First-principles data

unsupported (1̄01) nanosheet comprising 8 cationic layers of m-Hf₀.₅Zr₀.₅O₂ (P21/c), Hf and Zr in alternate planes, 1×2 cell, bare; LDA on r2SCAN+rVV10 geometries (remark: not checked against measurements); γ_surf (mean of both faces): 1.58 J m⁻²; ΔE vs. bulk monoclinic (P21/c): 431.2 meV per cation; absolute vacuum-level difference between the two surfaces: 0.00 eV
the transition state of the gas-phase abstraction MoOF4 + CH3 → MoOF3 + CH3F, doublet path; ωB97X-D3(BJ); d(Mo–F) of the breaking bond: 1.89 Å; Mayer bond order of the scissile molybdenum–fluorine bond: 0.70; length of the forming C–F bond: 2.12 Å; MBO(C···F) for the bond being formed: 0.15